Q: What does PBE give for tetragonal hafnium titanate (space group P-42_1m) (+4.5% shear deformation between [100] and [001])?
A: The energy relative to the unstrained cell is 7.758 meV/atom and the shear stress is 4.668 GPa.

Task: estimate the PET-OMAD-S (machine-learned potential) result for orthorhombic Au-Cu-Sn compound AuCu2Sn (space group Pmmn) (+2.25% shear deformation between [001] and [010]).
Answer: energy relative to the unstrained cell 0.732 meV/atom and shear stress 0.387 GPa

Task: estimate the PET-OMat-S (machine-learned potential) result for orthorhombic MnZnO2 (manganese zinc oxide) (space group Pmc2_1) (-3% biaxial strain in (001), no Poisson relaxation).
Answer: energy relative to the unstrained cell 20.13 meV/atom and mean in-plane stress, positive in tension -8.553 GPa

Task: estimate the PBEsol result for trigonal C8NbSi7 (space group P3m1) (under biaxial strain of +1.5% in the (0001) plane).
Answer: energy relative to the unstrained cell 8.034 meV/atom and mean in-plane stress, positive in tension 7.797 GPa